DFT results

crystal	space group	case	theory	volume [Å³/atom]
rhombohedral Ir4P4Te3S	R3, no. 146	(0001) in-plane biaxial strain of +3%	r2SCAN+D3(BJ)	18